Computed values

Compound; Space group; Case; Method; Result
TiCo₆Si₅; Cmmm, no. 65; at 3 GPa; PBEsol; "longest distance from Ti to its first shell of neighbours 2.797 Å; change in volume -1.244 %"
gamma-Ti₃O₅; C2/c, no. 15; uniaxial strain ∥ [100]: -1.2%; r2SCAN; "longest distance from Ti to its first shell of neighbours 2.156 Å; mean transverse strain 0.393 %"
Ti₅Pb; Cmmm, no. 65; -; r2SCAN; longest distance from Ti to its first shell of neighbours 3.095 Å
TiMoGe; Pnma, no. 62; at 2.5 GPa; r2SCAN; "longest distance from Ti to its first shell of neighbours 3.039 Å; change in volume -1.320 %"